1. KInS2 [I-4m2]: LDA reciprocal of the direction-averaged inverse hole effective mass 1.040 mₑ